Simulation summary

crystal; system; method; copper–ammonia Wiberg bond order; Cu–O(water) Wiberg bond order
[Cu(NH3)4(H2O)2]2+ (solvent: water); octahedral, doublet; ωB97M-V/SMD//B3LYP-D4 with no outer waters; 0.23; 0.05